DFT results

Calculations on In replacing Sn (InSn) in SnSi₂O₆ [C2] (site fraction 1/4) with GGA-PBEsol yield a total spin magnetic moment of the cell of 0.999 Bohr magnetons and a maximum local spin moment of 0.125 Bohr magnetons.
With PBE0, we obtain for a neutral Sb antisite on the Ga site (SbGa) (next to 1 As and 3 Sb) in Ga₂AsSb [P3m1] (periodic cell with 36 atoms) (remark: doubtful: the k-mesh, or the interpolation on it, may be too coarse) a total spin magnetic moment of the cell of 2 Bohr magnetons and a maximum local spin moment of 0.159 Bohr magnetons.
With TPSS, we obtain for Al replacing Si (AlSi) in β-Si₃N₄ (site fraction 1/12) (remark: doubtful: the moment doesn't fit the electron count, so bands are partly filled on this k-mesh) a total spin magnetic moment of the cell of 0.778 Bohr magnetons and a maximum local spin moment of 0.137 Bohr magnetons.
Calculations on Te substituting for Cl in Cs2ReCl6 [Fm-3m] (1 in 24) with rSCAN yield a total spin magnetic moment of the cell of 11 Bohr magnetons and a maximum local spin moment of 2.432 Bohr magnetons.
Calculations on Al replacing Sn (AlSn) (site 2 of 2) in Sn₂GeSiO₈ [Pm] (25% Al doping) with SCAN (remark: doubtful) yield a total spin magnetic moment of the cell of 0.183 Bohr magnetons and a maximum local spin moment of 0.092 Bohr magnetons.
With r²SCAN, we obtain for Sb replacing Te (SbTe) (next to 4 Cd) in MgCd₂Te₃ [P3m1] (site fraction 1/12) (remark: doubtful: the moment doesn't fit the electron count, so bands are partly filled on this k-mesh) a total spin magnetic moment of the cell of 0.778 Bohr magnetons and a maximum local spin moment of 0.179 Bohr magnetons.
With r²SCAN, we obtain for a neutral vacancy on the Ge sublattice (VGe) (next to 4 Ge) in GeSi₂ [P3m1] (periodic cell with 36 atoms) (remark: doubtful: the moment doesn't fit the electron count, so bands are partly filled on this k-mesh) a total spin magnetic moment of the cell of 0.767 Bohr magnetons and a maximum local spin moment of 0.168 Bohr magnetons.
Calculations on Ag replacing Cd (AgCd) (site 3 of 6) in Cd₆S₅Se [P3m1] (4.17% Ag doping) with GGA-PBEsol (remark: doubtful: the moment doesn't fit the electron count, so bands are partly filled on this k-mesh) yield a total spin magnetic moment of the cell of 0.556 Bohr magnetons and a maximum local spin moment of 0.082 Bohr magnetons.
With GGA-PBEsol, we obtain for Cd substituting for Y (site 1 of 2) in Y3InN4 [R-3m] (1 in 12) (remark: doubtful: the moment doesn't fit the electron count, so bands are partly filled on this k-mesh) a total spin magnetic moment of the cell of 0.531 Bohr magnetons and a maximum local spin moment of 0.052 Bohr magnetons.
With GGA-PBEsol, we obtain for the neutral Li interstitial (Liᵢ) in frankdicksonite (BaF₂) (periodic cell with 24 atoms) (remark: doubtful) a total spin magnetic moment of the cell of 0.185 Bohr magnetons and a maximum local spin moment of 0.004 Bohr magnetons.
Calculations on a neutral vacancy on the Si sublattice (VSi) (site 1 of 2) in GeSi₃O₈ [C2/m] (periodic cell with 36 atoms) with SCAN yield a total spin magnetic moment of the cell of 3.926 Bohr magnetons and a maximum local spin moment of 0.420 Bohr magnetons.
Calculations on a neutral vacancy on the Al sublattice (VAl) (next to 4 As) in Al₄PAs₃ [Pmm2] (-2.4% biaxial strain in the (001) plane, 32-atom supercell) with GGA-PBEsol (remark: doubtful) yield a total spin magnetic moment of the cell of 0.409 Bohr magnetons and a maximum local spin moment of 0.036 Bohr magnetons.
Calculations on a neutral vacancy on the B sublattice (VB) (site 2 of 2) in GaAl₃B₂N₆ [Cm] (periodic cell with 36 atoms) with r²SCAN (remark: doubtful: the moment doesn't fit the electron count, so bands are partly filled on this k-mesh) yield a total spin magnetic moment of the cell of 1.422 Bohr magnetons and a maximum local spin moment of 0.412 Bohr magnetons.
With r2SCAN+D4, we obtain for the neutral F interstitial (Fᵢ) in MgSiO₃ [C2/m] (periodic cell with 30 atoms) (remark: doubtful: the moment doesn't fit the electron count, so bands are partly filled on this k-mesh) a total spin magnetic moment of the cell of 0.500 Bohr magnetons and a maximum local spin moment of 0.186 Bohr magnetons.
Calculations on N replacing O (NO) (next to 2 Al, 1 Ga and 1 In) in InGaAl₂O₆ [Cm] (site fraction 1/18) with GGA-PBEsol yield a total spin magnetic moment of the cell of 1 Bohr magnetons and a maximum local spin moment of 0.431 Bohr magnetons.
Calculations on Cl replacing S (ClS) (site 3 of 4) in Zn₃Al₂S₆ [R3] (site fraction 1/18) with r²SCAN (remark: doubtful) yield a total spin magnetic moment of the cell of 0.250 Bohr magnetons and a maximum local spin moment of 0.020 Bohr magnetons.
With LDA, we obtain for a neutral Ga vacancy in In2GaAs2Sb [Cm] (30-atom cell) (remark: doubtful) a total spin magnetic moment of the cell of 0.217 Bohr magnetons and a maximum local spin moment of 0.069 Bohr magnetons.
Calculations on a neutral Fe vacancy in FeOF [Pmn21] (24-atom cell) with GGA-PBEsol yield a total spin magnetic moment of the cell of 2 Bohr magnetons and a maximum local spin moment of 3.185 Bohr magnetons.
Calculations on Cl substituting for O (site 2 of 2) in a sheet of MoO2Br2 (25% Cl) with GGA-PBEsol yield a total spin magnetic moment of the cell of 1 Bohr magnetons and a maximum local spin moment of 0.253 Bohr magnetons.
Calculations on In replacing Cd (InCd) (next to 3 S and 1 Se) in HgCd₂S₂Se [P3m1] (25% In doping) with HSE06+D3(BJ) (remark: doubtful) yield a total spin magnetic moment of the cell of 0.000 Bohr magnetons and a maximum local spin moment of 0.000 Bohr magnetons.
With GGA-PBEsol, we obtain for Sb replacing Ge (SbGe) (site 5 of 5) in GeC [Cm] (site fraction 1/15) (remark: doubtful: it relaxed to a cell whose proportions differ from the given one's by over 8%) a total spin magnetic moment of the cell of 0.122 Bohr magnetons and a maximum local spin moment of 0.005 Bohr magnetons.
With r²SCAN, we obtain for C replacing N (CN) (next to 2 Si) in Hf₃Si₃N₈ [R3] (site fraction 1/16) a total spin magnetic moment of the cell of 1 Bohr magnetons and a maximum local spin moment of 0.369 Bohr magnetons.
Calculations on Mn substituting for Sn in SnGe7 [I-42m] (1 in 4) with GGA-PBE (remark: doubtful: the moment doesn't fit the electron count, so bands are partly filled on this k-mesh) yield a total spin magnetic moment of the cell of 3.113 Bohr magnetons and a maximum local spin moment of 3.285 Bohr magnetons.
Calculations on O replacing F (OF) in PbFCl-type SrFCl (25% O doping) with r²SCAN yield a total spin magnetic moment of the cell of 1 Bohr magnetons and a maximum local spin moment of 0.693 Bohr magnetons.